DFT results

W on Hf's site next to a vacancy of O in monoclinic HfO2 (space group P21/c) (charge +1, spin 1/2, on the O site with 4 Hf at a mean 2.20 Å, about C1 symmetry, nucleus: O with 1 W at 1.94 Å and 2 Hf at 2.13 to 2.16 Å, 1.94 Å from the atom with the most spin) was studied in PBEsol on HSE06 geometries (remark: the sign means little, as η is near 1), where its ¹⁷O quadrupole coupling constant equals 2.23 MHz.